Relaxed structures from a DFT study of one Cd atom on free-standing monolayer 1H-MoSe2 with a vacancy of one Mo and three of its Se neighbours (cut from the upper face)

They can include metastable forms and reference structures, such as a clean host or a free molecule. Learned potentials proposed many of the starting structures, and made any amorphous part.

A slab (CdMo26Se51), relaxed in r2SCAN+rVV10:
78
Lattice="14.8664 8.5831 0 -14.8664 8.5831 0 0 0 17" pbc="T T F"
Cd -0.045 15.708 5.686
Se -3.284 1.941 7.944
Se 3.282 1.942 7.942
Se -9.892 7.668 7.926
Se 9.892 7.668 7.927
Se -3.302 13.328 7.9
Se -0.002 13.328 7.869
Se 3.302 13.325 7.899
Se -1.632 4.719 7.996
Se 1.63 4.72 7.995
Se -8.265 4.775 7.971
Se -4.957 4.773 7.984
Se 4.956 4.773 7.983
Se 8.264 4.775 7.972
Se -6.592 7.633 7.978
Se -3.29 7.62 7.994
Se -0.001 7.584 8.02
Se 3.289 7.619 7.993
Se 6.592 7.633 7.978
Se -8.253 10.497 7.98
Se -4.948 10.477 7.973
Se -1.637 10.469 7.995
Se 1.637 10.469 7.995
Se 4.948 10.476 7.973
Se 8.252 10.496 7.981
Se -13.403 7.812 8.384
Se 13.403 7.815 8.393
Mo -1.655 14.273 9.493
Mo 1.655 14.273 9.49
Mo -4.956 2.862 9.635
Mo 4.955 2.862 9.633
Mo -6.612 5.729 9.634
Mo -3.299 5.711 9.644
Mo 3.298 5.71 9.643
Mo 6.611 5.729 9.634
Mo -9.949 5.752 9.593
Mo 9.949 5.752 9.594
Mo -11.483 8.616 9.574
Mo -8.249 8.578 9.634
Mo -4.947 8.58 9.646
Mo 4.946 8.58 9.645
Mo 8.248 8.578 9.635
Mo 11.48 8.618 9.578
Mo -6.592 11.445 9.627
Mo -3.303 11.45 9.624
Mo 3.303 11.448 9.624
Mo 6.591 11.445 9.627
Mo 0 11.475 9.633
Mo -1.69 2.826 9.658
Mo 1.689 2.827 9.655
Mo -0.001 5.652 9.665
Mo -1.649 8.569 9.66
Mo 1.648 8.569 9.66
Se 0 1.39 10.602
Se -3.249 13.411 11.237
Se 3.248 13.411 11.234
Se 0.001 13.538 11.23
Se -1.672 4.685 11.314
Se 1.671 4.685 11.313
Se -4.967 4.764 11.292
Se 4.966 4.763 11.291
Se -9.936 7.622 11.278
Se -6.607 7.63 11.299
Se -3.302 7.617 11.312
Se 0 7.591 11.313
Se 3.302 7.617 11.312
Se 6.606 7.629 11.3
Se 9.933 7.621 11.28
Se -11.566 10.428 11.307
Se 11.564 10.429 11.309
Se -8.249 10.497 11.285
Se -4.942 10.502 11.293
Se -1.645 10.514 11.29
Se 1.644 10.513 11.29
Se 4.942 10.502 11.293
Se 8.247 10.497 11.286
Se -6.568 13.369 11.264
Se 6.567 13.37 11.264

A slab (CdMo26Se51), relaxed in r2SCAN+rVV10:
78
Lattice="14.8664 8.5831 0 -14.8664 8.5831 0 0 0 17" pbc="T T F"
Se -8.253 4.767 6.848
Se 8.26 4.768 6.85
Se -9.895 7.654 6.808
Se 9.902 7.654 6.81
Se 4.958 10.486 6.85
Se 0.002 13.333 6.774
Se -3.285 13.355 6.787
Se 3.293 13.352 6.782
Se -3.212 1.948 6.865
Se 3.216 1.947 6.866
Se -1.607 4.732 6.873
Se 1.612 4.731 6.874
Se -4.944 4.757 6.866
Se 4.949 4.756 6.867
Se -6.603 7.631 6.861
Se -3.296 7.62 6.867
Se 0.002 7.604 6.891
Se 3.301 7.619 6.867
Se 6.609 7.63 6.861
Se -8.273 10.488 6.857
Se -4.953 10.487 6.851
Se -1.647 10.48 6.855
Se 1.651 10.48 6.854
Se 8.278 10.487 6.857
Se -13.321 7.781 6.953
Se 13.335 7.788 6.968
Mo -11.549 8.533 8.425
Mo 11.554 8.537 8.427
Mo -1.636 14.307 8.409
Mo 1.645 14.303 8.405
Mo -9.941 5.739 8.473
Mo -6.604 5.722 8.513
Mo -3.288 5.71 8.522
Mo 3.293 5.709 8.523
Mo 6.609 5.721 8.514
Mo -8.27 8.579 8.517
Mo -4.953 8.585 8.518
Mo -1.653 8.584 8.526
Mo 1.658 8.583 8.526
Mo 4.958 8.584 8.518
Mo 8.275 8.578 8.518
Mo -9.92 11.425 8.519
Mo -6.606 11.44 8.506
Mo 6.611 11.439 8.505
Mo 9.924 11.426 8.519
Mo -3.298 11.468 8.495
Mo 0.002 11.46 8.495
Mo 3.304 11.467 8.492
Mo -4.919 14.323 8.476
Mo -1.642 2.899 8.593
Mo 1.644 2.9 8.595
Mo 0.002 5.686 8.551
Cd 0.025 16.469 9.42
Se 0.001 1.794 10.106
Se -6.574 13.361 10.146
Se -3.246 13.422 10.127
Se 0.005 13.439 10.133
Se 3.254 13.42 10.125
Se 6.579 13.36 10.144
Se 4.96 4.749 10.171
Se -4.956 4.75 10.17
Se -1.676 4.759 10.225
Se 1.681 4.76 10.225
Se -9.969 7.603 10.152
Se -6.614 7.629 10.173
Se -3.307 7.629 10.179
Se 0.002 7.631 10.186
Se 3.312 7.629 10.179
Se 6.618 7.628 10.173
Se 9.973 7.605 10.154
Se -11.584 10.38 10.163
Se 11.587 10.384 10.164
Se -8.259 10.488 10.173
Se -4.942 10.51 10.163
Se -1.649 10.518 10.161
Se 1.655 10.517 10.16
Se 4.947 10.509 10.162
Se 8.263 10.488 10.173

A slab (CdMo26Se51), relaxed in r2SCAN+rVV10:
78
Lattice="14.8664 8.5831 0 -14.8664 8.5831 0 0 0 17" pbc="T T F"
Se -0.001 13.29 6.748
Se -9.859 7.666 6.827
Se 9.856 7.666 6.827
Se -3.314 13.31 6.803
Se 3.312 13.31 6.803
Se -3.263 1.967 6.857
Se 3.262 1.967 6.857
Se -8.248 4.77 6.888
Se -4.947 4.778 6.91
Se -1.621 4.756 6.919
Se 1.618 4.755 6.919
Se 4.945 4.778 6.91
Se 8.247 4.77 6.889
Se -6.588 7.635 6.911
Se -3.291 7.627 6.932
Se 3.289 7.626 6.932
Se 6.586 7.635 6.911
Se -13.216 7.697 6.898
Se 13.214 7.696 6.9
Se -8.263 10.502 6.902
Se -4.955 10.478 6.905
Se -1.644 10.472 6.915
Se 1.642 10.471 6.915
Se 4.953 10.478 6.904
Se 8.261 10.502 6.902
Cd -0.002 1.207 6.956
Se -0.001 7.609 6.952
Mo -11.526 8.584 8.418
Mo 11.523 8.584 8.419
Mo -1.638 14.299 8.354
Mo 1.636 14.3 8.353
Mo -9.944 5.749 8.495
Mo 9.942 5.749 8.496
Mo -3.302 11.461 8.543
Mo -0.001 11.486 8.537
Mo 3.3 11.461 8.543
Mo -1.643 2.847 8.566
Mo 1.642 2.846 8.566
Mo -4.942 2.859 8.552
Mo 4.94 2.859 8.552
Mo -6.607 5.727 8.562
Mo -3.292 5.71 8.578
Mo -0.001 5.681 8.599
Mo 3.289 5.71 8.578
Mo 6.604 5.727 8.563
Mo -8.259 8.584 8.554
Mo -4.95 8.586 8.581
Mo -1.649 8.584 8.594
Mo 1.647 8.584 8.594
Mo 4.948 8.586 8.581
Mo 8.257 8.584 8.554
Mo -6.602 11.448 8.553
Mo 6.6 11.448 8.553
Se 0 1.564 9.962
Se -3.224 13.45 10.122
Se 3.222 13.45 10.121
Se -0.001 13.573 10.098
Se -1.66 4.697 10.245
Se 1.658 4.696 10.245
Se -4.958 4.752 10.221
Se 4.955 4.752 10.222
Se 8.303 4.792 10.185
Se -9.982 7.627 10.163
Se -6.62 7.631 10.227
Se -3.304 7.624 10.245
Se 3.301 7.623 10.245
Se 6.618 7.631 10.227
Se 9.98 7.627 10.164
Se -11.6 10.386 10.188
Se 11.598 10.386 10.188
Se -8.266 10.497 10.209
Se -4.943 10.517 10.22
Se -1.642 10.539 10.215
Se 1.64 10.539 10.215
Se 4.941 10.517 10.219
Se 8.264 10.497 10.208
Se 6.562 13.375 10.184
Se -0.001 7.616 10.252

A slab (CdMo26Se51), relaxed in r2SCAN+rVV10:
78
Lattice="14.8664 8.5831 0 -14.8664 8.5831 0 0 0 17" pbc="T T F"
Se -13.074 7.547 6.667
Se -3.348 1.932 6.858
Se -1.683 4.833 6.901
Se 1.678 4.811 6.916
Se -9.859 7.625 6.901
Se 9.838 7.623 6.902
Se -11.53 10.503 6.888
Se -3.328 13.308 6.918
Se 0.004 13.316 6.888
Se 3.333 13.306 6.9
Se -8.238 4.755 6.997
Se -4.965 4.769 7.004
Se 4.95 4.769 7.012
Se 8.236 4.76 7.009
Se -6.599 7.629 7.016
Se 3.302 7.646 7.02
Se 6.581 7.628 7.017
Se -3.316 7.651 7.017
Se -0.005 7.653 7.009
Se -8.267 10.495 7.004
Se -4.971 10.483 7.02
Se -1.656 10.494 7.012
Se 1.643 10.493 7.004
Se 4.959 10.482 7.017
Se 8.254 10.497 7.005
Se 0.008 1.791 7.098
Se -1.546 16.264 7.105
Mo -1.667 2.912 8.454
Mo 1.648 2.904 8.496
Mo -11.556 8.549 8.454
Mo 11.508 8.569 8.455
Mo -1.689 14.287 8.499
Mo 1.684 14.314 8.456
Mo -4.921 2.841 8.633
Mo 4.92 2.843 8.642
Mo -9.937 5.736 8.594
Mo -3.295 5.72 8.649
Mo -0.004 5.689 8.613
Mo 9.936 5.741 8.614
Mo -8.28 8.576 8.649
Mo 8.263 8.576 8.65
Mo -0.002 11.482 8.642
Mo 3.298 11.465 8.649
Mo -6.607 5.72 8.669
Mo 3.28 5.719 8.659
Mo 6.595 5.724 8.672
Mo -4.963 8.585 8.687
Mo -1.661 8.592 8.672
Mo 1.648 8.594 8.672
Mo 4.949 8.588 8.687
Mo -6.62 11.441 8.672
Mo 6.608 11.444 8.669
Mo -3.314 11.465 8.66
Cd -14.401 8.318 9.059
Se -3.105 1.792 10.2
Se -1.622 4.682 10.249
Se -10.028 7.638 10.236
Se -11.721 10.381 10.207
Se 3.238 13.448 10.238
Se 0.016 13.539 10.207
Se -4.934 4.738 10.306
Se 1.606 4.687 10.271
Se 4.925 4.742 10.314
Se -8.297 4.79 10.299
Se 8.285 4.79 10.302
Se -6.638 7.628 10.329
Se -3.302 7.615 10.33
Se -0.006 7.595 10.302
Se 3.287 7.62 10.333
Se 6.619 7.634 10.331
Se 9.998 7.646 10.251
Se -8.302 10.481 10.313
Se -4.957 10.508 10.333
Se -1.645 10.529 10.314
Se 1.638 10.53 10.314
Se 4.941 10.517 10.329
Se 8.295 10.486 10.306
Se -3.257 13.431 10.271
